Within PBE0-D3(BJ)//ωB97X-D3(BJ), the gas-phase dissociative electron attachment e⁻ + Mo(NtBu)2(OH)2 → Mo(NtBu)2(OH) + OH⁻ (remark: not checked against measurements) is found to have a thermochemical threshold energy at 0 K of 2.72 eV. ion-pair production in the gas phase (e + POBr3 → POBr2⁺ + Br⁻ + e) was studied in r2SCAN-D4//ωB97X-D3(BJ) (remark: not checked against measurements), where its thermochemical threshold energy at 0 K equals 8.13 eV. the gas-phase dissociative ionization e⁻ + TaMeCl2 → TaCl2 + CH3⁺ + 2 e⁻ was studied in ωB97M-V//ωB97X-D3(BJ) (remark: not checked against measurements; a ground state's spin is unsure), where its thermochemical threshold energy at 0 K equals 12.85 eV. the gas-phase dissociative electron attachment e⁻ + PCl2(OtBu) → PCl2 + OtBu⁻ was studied in r2SCAN-D4//ωB97X-D3(BJ) (remark: not checked against measurements), where its thermochemical threshold energy at 0 K equals 1.71 eV. Within r2SCAN-D4//ωB97X-D3(BJ), the gas-phase dissociative ionization e⁻ + TaCl4(dmp) → TaCl3(dmp) + Cl⁺ + 2 e⁻ (dmp: 3-dimethylaminopropyl) (remark: not checked against measurements) is found to have a thermochemical threshold energy at 0 K of 17.00 eV. the gas-phase dissociative electron attachment e⁻ + ZnMe(CH2Ph) → Zn(CH2Ph) + CH3⁻ was studied in B2GP-PLYP-D3(BJ)//ωB97X-D3(BJ) (remark: not checked against measurements), where its thermochemical threshold energy at 0 K equals 3.03 eV. Within B2GP-PLYP-D3(BJ)//ωB97X-D3(BJ), the reaction CHBrI2(g) + e⁻ → CHBrI⁺(g) + I(g) + 2e⁻ (remark: this method's mean absolute error is over its lab check's limit) is found to have a thermochemical threshold energy at 0 K of 9.77 eV. the gas-phase dissociative electron attachment e⁻ + AlH2Et → AlHEt + H⁻ was studied in CCSD(T)//ωB97X-D3(BJ) (remark: not checked against measurements), where its thermochemical threshold energy at 0 K equals 2.88 eV.